First-principles data

At the optB86b-vdW level, a 2D sheet of Co₂I₃Cl (remark: doubtful: it includes the strain energy of another functional's geometry) shows an E_mix (reference: CoCl₂ and CoI₂ sheets of the same type) of 25.00 meV atom⁻¹.